DFT results

| Formula | Symmetry | System | Method | Remark | Result |
|---|---|---|---|---|---|
| wurtzite zinc monoxide | P6₃mc | vacancy on the Zn sublattice paired with Ga replacing Zn (V(Zn)–Ga(Zn)), lowest formation energy configuration for each q | DFT-r2SCAN | not checked against measurements | relaxation volume in charge state -1 with the Fermi level at the valence band maximum -0.9 Å³; relaxation volume (charge state -1, electron reservoir at the CBM) -2.5 Å³; dΔE_f/dε for (001) in-plane biaxial strain (positive in tension), q = -1, εF = 0 at the VBM -3 meV/%; ∂E_form/∂ε for [100] uniaxial loading with free lateral relaxation, tensile strain positive, charge -1, Fermi energy at the VBM -1 meV/% |
| monoclinic hafnium dioxide | P2₁/c | Li interstitial paired with Ti replacing Hf (Liᵢ–Ti(Hf)), lowest formation energy configuration for each q | DD-r2SCAN | not checked against measurements | relaxation volume ΔV_rel of the 0 charge state 0.1 Å³ |
| IrO2 | P42/mnm | I trapped at a vacancy of O, I next to 4 Ir and 6 O | DFT-r2SCAN | rough, from a coarse k-mesh | defect relaxation volume 19.2 Å³ |
| zinc-blende gallium monophosphide | F4̄3m | Ge interstitial (Geᵢ), at the lowest point of the migration energy curve | DFT-HSE06 | a rival form or path lies close; not checked against measurements | relaxation volume ΔV_rel of the 0 charge state 26.2 Å³ |